DFT results

rev-vdW-DF2 run on CO adsorbed on Ir(211) with an O precoverage of 9.1 nm⁻², 1.09 nm² cell (remark: the layer has a lower arrangement that the search missed; the search may have missed a lower arrangement of the layer) finished: net adsorbate charge (Bader partitioning of the electron density) = -0.03 e, work-function difference between the surface with and without the adsorbate = -0.08 eV, highest unscaled harmonic adsorbate frequency ω_max = 2043 1/cm
rev-vdW-DF2 run on CH3 adsorbed on Si-terminated NbSi2(10-12) precovered with 3.9 Cl per nm², 1.53 nm² cell finished: net adsorbate charge (Bader partitioning of the electron density) = -0.62 e, work-function difference between the surface with and without the adsorbate = -0.06 eV, highest unscaled harmonic adsorbate frequency ω_max = 3022 1/cm
rev-vdW-DF2 run on adsorbed cyclo[CH(SiI2)CHCHCHCH] on TiSi2(131) in the C54 structure with Si/Ti termination (lattice axes ordered a < b < c) (remark: some starts fell apart, so it may be short-lived) finished: net adsorbate charge (Bader partitioning of the electron density) = -1.56 e, work function shift on adsorption at 1 adsorbate per 1.11 nm² = 0.14 eV, highest unscaled harmonic adsorbate frequency ω_max = 3111 1/cm
rev-vdW-DF2 run on CH3C(C)CH adsorbed on Al/Cu-terminated θ-CuAl2(101) finished: net adsorbate charge (Bader partitioning of the electron density) = -2.61 e, work function shift on adsorption at 1 adsorbate per 1.41 nm² = -0.27 eV, highest unscaled harmonic adsorbate frequency ω_max = 3021 1/cm
rev-vdW-DF2 run on HCOO adsorbed on Ru(0001) precovered with 2.9 tmm per nm², 1.02 nm² cell, tmm: trimethylenemethane finished: net adsorbate charge (Bader partitioning of the electron density) = -0.65 e, work-function difference between the surface with and without the adsorbate = -0.04 eV, highest unscaled harmonic adsorbate frequency ω_max = 2926 1/cm
rev-vdW-DF2 run on Al/Ru-terminated RuAl(110) with adsorbed RuH(PF3)3 (remark: some starts fell apart, so it may be short-lived) finished: net adsorbate charge (Bader partitioning of the electron density) = -1.02 e, work function shift on adsorption at 1 adsorbate per 1.77 nm² = 0.39 eV, highest unscaled harmonic adsorbate frequency ω_max = 1247 1/cm
r2SCAN+rVV10 run on SiH(NMe2)3 adsorbed on aminated monoclinic HfO2(001), with 3.8 bridging NH2 and 3.8 bridging OH per nm², coverage 0.95 per nm², intact (remark: the surface is metastable, as it has a lower form) finished: Bader net charge on the adsorbed molecule or its fragments = 0.02 e, shift in the local vacuum level above the surface upon adsorption = -0.46 eV
rev-vdW-DF2 run on Ta(CH3)3Cl2 on TaSi2(10-12) with Si termination and an H precoverage of 13.8 per nm², 1.53 nm² cell finished: net adsorbate charge (Bader partitioning of the electron density) = -0.03 e, work-function difference between the surface with and without the adsorbate = -0.02 eV, highest unscaled harmonic adsorbate frequency ω_max = 3034 1/cm
rev-vdW-DF2 run on SiH2Cl2 adsorbed on Ni/Si-terminated NiSi(111) precovered with 7.8 Ni per nm², 1.16 nm² cell (remark: a pose with a barely broken bond is lower; an adsorbed state may be short-lived; it may split as it lands) finished: net adsorbate charge (Bader partitioning of the electron density) = -0.13 e, work-function difference between the surface with and without the adsorbate = 0.23 eV, highest unscaled harmonic adsorbate frequency ω_max = 1716 1/cm
rev-vdW-DF2 run on Al(CH3)2Cl adsorbed on Al-terminated Al3Ti(110) precovered with 15.0 F per nm², 1.4 nm² cell (remark: the surface itself rearranges; the layer rearranges into a higher form than its reference, and a lower one may exist; the layer has a lower arrangement that the search missed; may include a further rebuilding of the surface) finished: net adsorbate charge (Bader partitioning of the electron density) = 0.10 e, work-function difference between the surface with and without the adsorbate = -0.29 eV, highest unscaled harmonic adsorbate frequency ω_max = 3012 1/cm
rev-vdW-DF2 run on CoH(PF3)4 on CoSi2(111) with Si termination and an Cl precoverage of 5.4 per nm², 1.49 nm² cell finished: net adsorbate charge (Bader partitioning of the electron density) = -0.10 e, work-function difference between the surface with and without the adsorbate = -0.07 eV, highest unscaled harmonic adsorbate frequency ω_max = 1924 1/cm
rev-vdW-DF2 run on MoOF4 adsorbed on Mo(110) with an Zn precoverage of 14.3 nm⁻², 1.12 nm² cell finished: net adsorbate charge (Bader partitioning of the electron density) = -0.95 e, work-function difference between the surface with and without the adsorbate = 0.34 eV, highest unscaled harmonic adsorbate frequency ω_max = 1041 1/cm
r2SCAN+rVV10 run on HCOOH adsorbed at the fluorinated (-111) face of monoclinic ZrO2, 18.0 F per square nanometre, coverage 0.75 per nm², intact (remark: the surface is metastable, as it has a lower form; a bond of the surface opens) finished: Bader net charge on the adsorbed molecule or its fragments = 0.08 e, shift in the local vacuum level above the surface upon adsorption = -0.50 eV
rev-vdW-DF2 run on HF* on Si-terminated RhSi(011) (MnP prototype, b < a < c) at a preadsorbed F coverage of 10.1 nm⁻², 1.58 nm² cell (remark: the surface itself rearranges; the layer rearranges into a lower form than its reference; the layer has a lower arrangement that the search missed; may include a further rebuilding of the surface) finished: net adsorbate charge (Bader partitioning of the electron density) = 0.00 e, work-function difference between the surface with and without the adsorbate = -0.05 eV, highest unscaled harmonic adsorbate frequency ω_max = 3337 1/cm
rev-vdW-DF2 run on CH4 on Al/Rh-terminated RhAl(110) with 7.9 preadsorbed CH3 per nm², 1.01 nm² cell finished: net adsorbate charge (Bader partitioning of the electron density) = 0.00 e, work-function difference between the surface with and without the adsorbate = -0.03 eV, highest unscaled harmonic adsorbate frequency ω_max = 3060 1/cm
rev-vdW-DF2 run on atom of carbon bound to the Si-terminated (112) face of tetragonal WSi2 already covered with 14.5 extra silicon atoms per square nanometer, 1.24 nm² cell (remark: the search may have missed a lower arrangement of the layer) finished: net adsorbate charge (Bader partitioning of the electron density) = -2.48 e, work-function difference between the surface with and without the adsorbate = -0.14 eV, highest unscaled harmonic adsorbate frequency ω_max = 813 1/cm
rev-vdW-DF2 run on atomic Cl adsorbed on Si-terminated Mo3Si(110) precovered with 3.7 PF3 per nm², 1.35 nm² cell finished: net adsorbate charge (Bader partitioning of the electron density) = -0.63 e, work-function difference between the surface with and without the adsorbate = 0.02 eV, highest unscaled harmonic adsorbate frequency ω_max = 249 1/cm
r2SCAN+rVV10 run on InMe3 adsorbed on chlorinated α-Al2O3(0001), with 5.1 terminal Cl and 5.1 bridging OH per nm², coverage 0.73 per nm², intact (remark: at best metastable, as a reacted form is lower in r2SCAN+rVV10) finished: Bader net charge on the adsorbed molecule or its fragments = 0.05 e, shift in the local vacuum level above the surface upon adsorption = -0.47 eV
rev-vdW-DF2 run on CH3C(O)2CHC(O)O* on Rh(100) finished: net adsorbate charge (Bader partitioning of the electron density) = -1.56 e, work function shift on adsorption at 1 adsorbate per 1.16 nm² = -0.14 eV, highest unscaled harmonic adsorbate frequency ω_max = 3042 1/cm
r2SCAN+rVV10 run on SiH2(NEt2)2 adsorbed on Si(111), with one Cl on each top Si atom, coverage 0.65 per nm², intact (remark: the gap nearly closes, so it's sensitive to the cell and method) finished: Bader net charge on the adsorbed molecule or its fragments = 0.01 e, shift in the local vacuum level above the surface upon adsorption = 0.24 eV
r2SCAN+rVV10 run on Cl2 on a Ge(100)-(2×1) slab whose dimers each hold one OH and one H, with all OH on the same side of the row, coverage 0.78 per nm², intact (remark: at best metastable, as a reacted form is lower in r2SCAN+rVV10) finished: Bader net charge on the adsorbed molecule or its fragments = -0.12 e, shift in the local vacuum level above the surface upon adsorption = 0.23 eV
rev-vdW-DF2 run on Al(CH3)3 adsorbed on Al/Co-terminated CoAl(110) precovered with 6.6 CH3 per nm², 0.91 nm² cell finished: net adsorbate charge (Bader partitioning of the electron density) = -0.01 e, work-function difference between the surface with and without the adsorbate = 0.48 eV, highest unscaled harmonic adsorbate frequency ω_max = 2989 1/cm